Calculated properties

## tetragonal GaMg6LiO8 (space group P4/mmm), +1% [110] uniaxial strain
GGA-PBE results
mean transverse strain: -0.177 %

## tetragonal SnPbO2 (space group P4mm), +1% [001] uniaxial strain
PBE+D3(BJ) results
mean transverse strain: -0.110 %

## Sr2TiMnO6 (space group P4/mmm), -1.2% uniaxial strain along [110]
GGA-PBEsol results
remark: not the ground state
mean transverse strain: 0.291 %

## trigonal MoTaS3Se (space group P3m1), -2% [1-100] uniaxial strain
rev-vdW-DF2 results
mean transverse strain: 0.436 %

## trigonal Co2Mn (space group P-3m1), +2% [1-100] uniaxial strain
GGA-PBEsol results
mean transverse strain: -0.482 %

## CoPdO2 delafossite, -4.5% [1-100] uniaxial strain
GGA-PBEsol results
mean transverse strain: 1.264 %

## rhombohedral NbTaLi2O6 (space group R3), -2.25% [0001] uniaxial strain
GGA-PBEsol results
mean transverse strain: 0.658 %

## trigonal NiCoFe (space group P3m1), +3% [0001] uniaxial strain
GGA-PBEsol results
mean transverse strain: -0.613 %

## tetragonal Y2SrSi2 (space group P4mm), +1% [001] uniaxial strain
GGA-PBE results
mean transverse strain: -0.341 %

## tetragonal ZnHf4Si (space group I422), +2% [110] uniaxial strain
GGA-PBE results
mean transverse strain: -0.567 %

## Al8AsP3Sb4 (space group R3m), +3% uniaxial strain along [11-20]
GGA-PBEsol results
mean transverse strain: -0.781 %

## NiAs-type molybdenum mononitride (space group P6_3/mmc), +2% [1-100] uniaxial strain
GGA-PBE results
mean transverse strain: -0.484 %